| Compound | Symmetry | Functional | Result |
|---|---|---|---|
| triclinic LuV₂O₆ | P1̄ | r2SCAN+U shifted to the HSE06 gap | refractive index at 589 nm for light polarized at 37° to b 2.26; refractive index at 36° from [001] at a wavelength of 589 nm 2.51; refractive index at 55° from [001] at a wavelength of 589 nm 2.56 |
| monoclinic C₂₀H₈Br₂O₂ | P2₁/c | r2SCAN+rVV10 shifted to the HSE06 gap | index of refraction at 589 nm along a principal axis tilted 28° from a 1.60; refractive index at 21° from [001] at a wavelength of 589 nm 2.23; b-axis refractive index at 589 nm 2.58 |
| Pb2CdO2IBr | Cm | r2SCAN shifted to the HSE06 gap with spin–orbit coupling | refractive index at 46° from [001] at a wavelength of 589 nm 2.39; b-axis refractive index at 589 nm 2.50; index of refraction at 589 nm along a principal axis tilted 13° from a 2.57 |
| rhombohedral TiSn(BO₃)₂ | R3̄ | r2SCAN shifted to the HSE06 gap | no(589 nm) 2.34; refractive index n in the crystallographic c direction at λ = 589 nm 2.31 |
| CrOF | Pmmn | r2SCAN+U+rVV10 shifted to the HSE06 gap | refractive index for 589 nm light polarised parallel to the a-axis 1.97; b-axis refractive index at 589 nm 2.10; refractive index n in the crystallographic c direction at λ = 589 nm 1.83 |
| rhombohedral Pb₃MgBr₈ | R3̄m | r2SCAN shifted to the HSE06 gap with spin–orbit coupling | no(589 nm) 2.33; refractive index n in the crystallographic c direction at λ = 589 nm 2.20 |
| rhombohedral MgPtF₆ | R3̄ | r2SCAN shifted to the HSE06 gap | no(589 nm) 1.64; refractive index n in the crystallographic c direction at λ = 589 nm 1.66 |
| monoclinic CsLiPu₂F₈ | P2/m | r2SCAN shifted to the HSE06 gap | refractive index for 589 nm light polarised parallel to the a-axis 1.53; b-axis refractive index at 589 nm 1.55; n(589 nm, E ⊥ ab) 1.56 |
| monoclinic Ca₂PbGeCl₈ | P2/m | r2SCAN+rVV10 shifted to the HSE06 gap | index of refraction at 589 nm along a principal axis tilted 44° from a 1.93; refractive index at 44° from [001] at a wavelength of 589 nm 1.96; b-axis refractive index at 589 nm 1.98 |
| monoclinic RbAgBiF₅ | C2/c | r2SCAN shifted to the HSE06 gap with spin–orbit coupling | refractive index at 21° from [001] at a wavelength of 589 nm 1.62; index of refraction at 589 nm along a principal axis tilted 34° from a 1.66; b-axis refractive index at 589 nm 1.66 |
| K2YAcTe4 | P2/m | r2SCAN+rVV10 shifted to the HSE06 gap | n(589 nm, E ⊥ ab) 2.51; b-axis refractive index at 589 nm 2.73; refractive index for 589 nm light polarised parallel to the a-axis 2.75 |
| monoclinic Li₂MnTi₂S₆ | C2/m | r2SCAN shifted to the HSE06 gap | refractive index at 589 nm nearly normal to the ab plane 2.87; b-axis refractive index at 589 nm 3.16; index of refraction at 589 nm along a principal axis tilted 8° from a 3.52 |